Calculated properties

gallium on the silicon site near the interface of SiO2 on polar-face GaN, SiO2/GaN interface #1 (Ga-polar, (0001)), 5.9 Å on the amorphous SiO2 side, bonded to 4 O by HSE06 hybrid DFT (remark: one site in one model; this method missed its lab check) => defect level above the GaN VBM for a change of charge from 0 to -1 with atoms frozen in the initial-state geometry 1.96 eV, reorganisation energy released in charge state -1 after vertical charge transition from 0 1.69 eV, mass-weighted distortion ΔQ (0/-1) 3.9 amu^½ Å
Ga vacancy near the interface of coherently strained Al0.5Ga0.5N on GaN(0001), GaN (0001) Ga-face against Al0.5Ga0.5N, interface 1, 3.6 Å into GaN, site bonded to 4 N by HSE06 hybrid DFT (remark: one site in one model; the defect moves or rebonds away from this site; includes a wider rearrangement of the stack; this method missed its lab check; includes rebonding) => defect level above the GaN VBM for a change of charge from +4 to +3 with atoms frozen in the initial-state geometry 1.23 eV, reorganisation energy released in charge state +3 after vertical charge transition from +4 1.06 eV, mass-weighted distortion ΔQ (+4/+3) 2.0 amu^½ Å
near-interface V_Ga at HfO2/GaN(0001), 1.6 Å deep in GaN from interface 2, the N-polar (000-1) face of GaN in contact with HfO2, 4-fold N coordinated by HSE06 hybrid DFT (remark: one site in one model; one charge is only metastable; includes a wider rearrangement of the stack; not converged with the cell's size; this method missed its lab check; includes rebonding) => defect level above the GaN VBM for a change of charge from -2 to -1 with atoms frozen in the initial-state geometry 0.35 eV, reorganisation energy released in charge state -1 after vertical charge transition from -2 3.07 eV, mass-weighted distortion ΔQ (-1/-2) 35.4 amu^½ Å
near-interface V_Ga at Al2SiO5/GaN(0001), 1.5 Å deep in GaN from interface 2, the N-polar (000-1) face of GaN in contact with Al2SiO5, 4-fold N coordinated by HSE06 hybrid DFT (remark: one site in one model; a metastable level; this method missed its lab check; includes rebonding) => defect level above the GaN VBM for a change of charge from 0 to -1 with atoms frozen in the initial-state geometry 2.52 eV, reorganisation energy released in charge state -1 after vertical charge transition from 0 1.08 eV, defect level above the GaN VBM for a change of charge from -1 to 0 with atoms frozen in the initial-state geometry 0.67 eV, reorganisation energy released in charge state 0 after vertical charge transition from -1 0.78 eV, mass-weighted distortion ΔQ (0/-1) 3.0 amu^½ Å
V_N near the Si3N4/GaN(1-100) interface, site in the amorphous Si3N4 film, 4.1 Å off interface 2, CN = 3 (Si) by HSE06 hybrid DFT (remark: one site in one model; one charge is only metastable; this method missed its lab check; includes rebonding) => defect level above the GaN VBM for a change of charge from -1 to 0 with atoms frozen in the initial-state geometry 1.73 eV, reorganisation energy released in charge state 0 after vertical charge transition from -1 2.02 eV, mass-weighted distortion ΔQ (0/-1) 5.0 amu^½ Å